First-principles data

Compound & Symmetry & Case & Theory & Closest strontium–phosphorus distance, charge state 0 [Å] & off-center displacement of Sr (charge state 0) [Å] & Closest strontium–phosphorus distance, charge state -1 [Å] & off-center displacement of Sr (charge state -1) [Å] \\
\hline
ordered In0.5Al0.5P & No. 115 & substitutional Sr impurity at the Al site & HSE06 hybrid DFT & 2.83 & 0.43 & 2.81 & 0.04 \\